Compound	System	Theory	Remark	Fermi level above the amorphous InGaZnO4 VBM at which charge states +7 and -1 have equal formation energy [eV]
C on O's site with added H near the interface of amorphous SiO2 on amorphous InGaZnO4 (model 2)	3.4 Å into the a-InGaZnO4 from interface 2	HSE06 hybrid DFT	one site in one model; the glass itself may hold the carrier; the passivant doesn't stay bonded at the defect; includes a wider rearrangement of the stack; an unsure charge correction; this method missed its lab check	2.51